Task: estimate the PBE result for Sn2SiGe7C10 [No. 5].
Answer: energy of mixing from SnSi4C5 and SnGe4C5 in the I-4m2 structure 2.665 meV/atom